Crystal & System & Functional & Remark & Transition level above valence band of Si (0/-2) [eV] & Transition level below conduction band of Si (0/-2) [eV] & Transition level above valence band of amorphous SiO2 (0/-2) [eV] & Transition level below conduction band of amorphous SiO2 (0/-2) [eV] \\
\hline
missing Si atom close to the SiO2/Si(111) heterointerface & 1.9 Å from interface 1 into the Si, bonded to 4 Si atoms & HSE06 & one site in one model; a nearby site is lower; a lower state of another sort isn't counted; the carrier is trapped on other atoms nearby; this method missed its lab check & 1.02 & 0.10 & 4.52 & 2.95 \\